We ran DFT-r2SCAN on ScNiAs (space group Pnma, orthorhombic) and found that its compression modulus is 138 GPa.
We ran r²SCANh on Lu₃CuSiS₇ (space group P6₃, hexagonal) and found that its computed VBM–CBM gap is 2.17 eV.